First-principles data

With r2SCAN on HSE06 geometries, we obtain for a N–Li defect pair (N_O–Li_Mg) in B1 MgO (charge 0, spin 1, about C2v symmetry, nucleus: Mg with 5 O at 2.03 to 2.12 Å and 1 N at 2.19 Å, 2.19 Å from the atom with the most spin, mean of 4 alike) (remark: the isotropic part lacks core polarization) a ²⁵Mg Fermi contact term a_iso of 1.81 MHz and a ²⁵Mg axial hyperfine parameter b (A∥ = a + 2b) of -0.47 MHz.